DFT results

formula  space group  theory  result
C28H38Br2Cu2N2P2PtS2  P-1  r²SCAN+rVV10  elastic stiffness constant C11 17.1 GPa; elastic stiffness constant C12 8.3 GPa; elastic stiffness constant C13 6.2 GPa; elastic stiffness constant C22 20.1 GPa; elastic stiffness constant C23 10.2 GPa; elastic stiffness constant C33 15.5 GPa
La2MgAl3 intermetallic  R-3m, rhombohedral  r²SCAN  rigidity modulus 42.9 GPa; Young's modulus 104 GPa; Poisson's ratio 0.21; crystallographic density Dx 4.51 g/cm^3; modulus of hydrostatic compression 60.8 GPa; universal anisotropy factor AU 0.02
lead osmium oxide (PbOsO3)  Fd-3m, cubic  r²SCAN  maximum integrated spin magnetization within an atomic sphere 0.81 μB
cesium nickel rhodium fluoride (CsNiRhF6)  P312, trigonal  r²SCAN+U  electron effective mass m* 18.00 m0
NiIn3 intermetallic  Cmcm, orthorhombic  r²SCAN  reflectance at 450 nm 67 %; reflectance at 550 nm 68 %; reflectance at 633 nm 69 %; reflectance at 650 nm 69 %
Am2 O5 S2 Ti2  I4/mmm, tetragonal  r²SCAN  DOS at the Fermi level (SOC included) 0.08 per eV per atom
Cl1 Cu1 La1 O7 Ta2  P4/mmm, tetragonal  r²SCAN  effective mass of holes in the a–b plane 0.82 m0
BaMgAgAs2  I-4m2  r²SCAN  principal EFG component Vzz at the Ba site 3.14 ×10²¹ V/m²; (Vxx − Vyy)/Vzz at the Ba site 0.00; abs(CQ) for Ba 17.9 MHz; highest Ba NQR frequency 8.95 MHz; principal EFG component Vzz at the Mg site 0.30 ×10²¹ V/m²; (Vxx − Vyy)/Vzz at the Mg site 0.00
V2Ni2Pd  P4/mbm  r²SCAN  abs(CQ) for Ni 8.85 MHz; highest Ni NQR frequency 4.49 MHz; principal EFG component Vzz at the Pd site 0.64 ×10²¹ V/m²; (Vxx − Vyy)/Vzz at the Pd site 0.00; abs(CQ) for Pd 10.3 MHz; highest Pd NQR frequency 3.08 MHz
copper nickel aluminum sulfide (Cu2NiAlS4)  C2, monoclinic  r²SCAN  mean Cu Bader volume 13.1 Å³; mean Ni Bader volume 12.5 Å³; mean Al Bader volume 5.3 Å³; mean S Bader volume 24.6 Å³
Y3Ni2Rh7  R-3m  r²SCAN  elastic stiffness constant C11 280 GPa; elastic stiffness constant C12 140 GPa; elastic stiffness constant C13 116 GPa; elastic stiffness constant C33 286 GPa; elastic stiffness constant C44 54.2 GPa; elastic stiffness constant C14 17.3 GPa
Cl3 I4 Sb3 Se1  P3m1, trigonal  r²SCAN+rVV10  atomic volume 35.9 Å³ per atom
I1 K3 Li2 O6  C2/m, monoclinic  r²SCAN  average Bader charge of K 0.85 e; average Bader charge of Li 0.89 e; average Bader charge of I 3.56 e; average Bader charge of O -1.31 e
C4 Mg1 O12 Zn3  R-3, rhombohedral  r²SCAN  B/G 2.14; longitudinal sound velocity vL 7.19 km s⁻¹; sound velocity vT (shear mode) 3.86 km s⁻¹; mean sound speed 4.31 km s⁻¹; Debye temp. 610 K; amorphous limit of the lattice thermal conductivity 1.9 W m-1 K-1
HfNb2B6  P6/mmm  r²SCAN  calculated band gap 0.00 eV
Na2MgNiF6  P21/c  r²SCAN+U shifted to the HSE06 gap  long-wavelength limit of the optical refractive index n∞ 1.41; clamped-ion dielectric permittivity ε(∞) 2.00; optical constant n at 589 nm 1.42; static electronic birefringence 0.001; 589 nm birefringence 0.001; Abbe no. 94